First-principles data

CsLu2CAs [P4mm] by DFT (PBEsol) (remark: doubtful) -> directionally averaged hole effective mass (harmonic mean) 0.597 m_0
BeZn2SSe2 [P3m1] by DFT (PBEsol) -> directionally averaged hole effective mass (harmonic mean) 0.312 m_0, shear modulus (VRH average) 33.71 GPa, polycrystalline Young's modulus (Hill) 87.51 GPa, second-order elastic constant C11 117.4 GPa, second-order elastic constant C12 48.63 GPa
In2O3 [P-3m1] by DFT (PBEsol) (remark: doubtful) -> directionally averaged hole effective mass (harmonic mean) 1.146 m_0
perovskite KZnF3 [Pm-3m], -2% uniaxial strain along [001] by DFT (PBE) (remark: doubtful) -> directionally averaged hole effective mass (harmonic mean) 1.096 m_0
Cd2HgS2Se [Imm2] by DFT (PBE) (remark: doubtful: the gap is so narrow that the bands may be inverted) -> directionally averaged hole effective mass (harmonic mean) 0.084 m_0
CdSnO3 [R32] by DFT (PBE) (remark: doubtful) -> directionally averaged hole effective mass (harmonic mean) 1.700 m_0
Na2PNO6 [Pm] by DFT (PBEsol) (remark: doubtful) -> directionally averaged hole effective mass (harmonic mean) 7.095 m_0
GaAl3N4 [Pm] by DFT-LDA -> directionally averaged hole effective mass (harmonic mean) 0.652 m_0
hexagonal boron nitride by vdW-DF-cx (remark: doubtful) -> directionally averaged hole effective mass (harmonic mean) 0.909 m_0
NiAs-type magnesium telluride [P6_3/mmc], (10-10) biaxial strain, ε = +2% by revPBE -> directionally averaged hole effective mass (harmonic mean) 0.311 m_0, elastic strain energy 5.219 meV atom⁻¹, average in-plane stress (tensile positive) 1.485 GPa
CuAu-ordered GaAlAs2 [P-4m2], -1.5% biaxial strain in the (001) plane by DFT-LDA -> directionally averaged hole effective mass (harmonic mean) 0.160 m_0, elastic strain energy 3.763 meV atom⁻¹, average in-plane stress (tensile positive) -1.847 GPa
AlBiSc2O6 [R32] by r2SCAN meta-GGA -> directionally averaged hole effective mass (harmonic mean) 3.903 m_0
GaYN2 [Cm] by DFT (PBEsol) -> directionally averaged hole effective mass (harmonic mean) 1.773 m_0
CsScCl4 [R-3m] by DFT (PBEsol) -> directionally averaged hole effective mass (harmonic mean) 1.028 m_0
AlBN2 [P3m1], external pressure of 4 GPa by DFT (PBEsol) -> directionally averaged hole effective mass (harmonic mean) 0.848 m_0
BaSr2Ti3O9 [P4/mmm], uniaxial strain ∥ [110]: +3% by DFT-LDA -> directionally averaged hole effective mass (harmonic mean) 1.148 m_0
GaAl4P5 [I-4] by AM05 -> directionally averaged hole effective mass (harmonic mean) 0.307 m_0
YSc2N3 [Cmcm], uniaxial strain ∥ [010]: -2.25% by r2SCAN meta-GGA -> directionally averaged hole effective mass (harmonic mean) 0.363 m_0, elastic strain energy 1.813 meV atom⁻¹, σ_uniaxial (tensile > 0) -1.625 GPa
ZnMnS2 [R3m], constrained to the CdMnS2 lattice by DFT-LDA -> directionally averaged hole effective mass (harmonic mean) 0.305 m_0, maximum atom-resolved spin moment 4.745 Bohr magnetons
Ga2Al5As7 [C2], -3% biaxial strain in the (100) plane by DFT (PBE) -> directionally averaged hole effective mass (harmonic mean) 0.206 m_0
Sr2HfSnO6 [I4/m] by DFT (PBE) (remark: doubtful) -> directionally averaged hole effective mass (harmonic mean) 2.048 m_0
LiBaLaTeO6 [F-43m], external pressure of 4 GPa by r2SCAN meta-GGA (remark: doubtful) -> directionally averaged hole effective mass (harmonic mean) 1.276 m_0
In3AlO6 [R32], R3 ordered phase, 38% dissimilar pairs by DFT (PBE) (remark: doubtful) -> directionally averaged hole effective mass (harmonic mean) 4.173 m_0
Ta3VO10 [Pm] by WC -> directionally averaged hole effective mass (harmonic mean) 2.351 m_0
MgTiO3 [P4mm] by optB88-vdW (remark: doubtful) -> directionally averaged hole effective mass (harmonic mean) 1.367 m_0
BiTeBr (bismuth telluride bromide) [Pnma] by r2SCAN+D3(BJ) -> directionally averaged hole effective mass (harmonic mean) 1.573 m_0
GaAl4As5 [Cm], uniaxial strain ∥ [001]: -1% by DFT (PBEsol) -> directionally averaged hole effective mass (harmonic mean) 0.217 m_0, elastic strain energy 0.903 meV atom⁻¹, σ_uniaxial (tensile > 0) -1.247 GPa
ZrTiO4 (zirconium titanate) [Pmn2_1] by DFT (PBE) -> directionally averaged hole effective mass (harmonic mean) 2.091 m_0
CsBaBr3 [Pnma] by DFT (PBEsol) -> directionally averaged hole effective mass (harmonic mean) 1.496 m_0, shear modulus (VRH average) 6.25 GPa, polycrystalline Young's modulus (Hill) 16.42 GPa, Poisson's ratio (Voigt–Reuss–Hill average) 0.314, longitudinal wave velocity of the polycrystalline aggregate 2.330 km/s
RbV2O5 [Pmmn] by DFT (PBEsol) (remark: doubtful: the gap is so narrow that the bands may be inverted) -> directionally averaged hole effective mass (harmonic mean) 4.439 m_0
ZrPtGe [F-43m] by PW91 -> directionally averaged hole effective mass (harmonic mean) 0.373 m_0, shear modulus (VRH average) 58.56 GPa, polycrystalline Young's modulus (Hill) 154.7 GPa, second-order elastic constant C11 201.4 GPa, second-order elastic constant C12 115.5 GPa
TiSiO4 (titanium orthosilicate) [P2], uniaxial strain ∥ [010]: -2.4% by PBEsol+U (remark: doubtful) -> directionally averaged hole effective mass (harmonic mean) 2.148 m_0